Simulation summary

| Crystal | System | Method | Remark | Result |
|---|---|---|---|---|
| H-containing amorphous SiBCN (8 at.% H, simulated as Si28B24N54C8H10) | reaction B-C + NH3 → B-NH2 + H-C of one molecule with one B-C bond, at one 1.55 Å bond picked as typical, with the attacked B bonded to 2 N and 1 C, and the leaving C to 2 B and 2 Si at angles of 99°, 111° and 118° to the bond, at the transition state | r2SCAN+rVV10 | the glass is a bond-switching model | QTAIM charge of the attacked B center 2.26 e; Bader charge q(C) of the leaving atom -2.45 e; Bader charge q of the N from the incoming molecule -1.55 e; net Bader charge on the transferring H 0.31 e |
| BSG oxide with a 4:15 B-to-Si atomic ratio (simulation cell Si30B8O72) | reaction B-O + HF → B-F + H-O of one molecule with one B-O bond, final state of the reaction at a single representative bond with d(B–O) = 1.36 Å, ∠B–O–Si = 125°, attacked B bonded to 3 O, leaving O to 1 B + 1 Si | r2SCAN+rVV10 | the glass is a bond-switching model; the attacked bond doesn't fully break | QTAIM charge of the attacked B center 2.46 e; Bader charge q(O) of the leaving atom -1.49 e; Bader charge q of the F from the incoming molecule -0.86 e; net Bader charge on the transferring H 0.68 e |
| Si28B6P4O75 glass (a borophosphosilicate with Si, B and P in the atomic proportions 14:3:2) | reaction B-O + NH3 → B-NH2 + H-O of one molecule with one B-O bond, at one 1.38 Å bond picked for a low transition state, with the attacked B bonded to 3 O, and the leaving O to 1 B and 1 P at an angle of 140° to the bond, in the product | r2SCAN+rVV10 | the glass is a bond-switching model; other bonds change too | QTAIM charge of the attacked B center 2.38 e; Bader charge q(O) of the leaving atom -1.46 e; Bader charge q of the N from the incoming molecule -1.65 e; net Bader charge on the transferring H 0.71 e |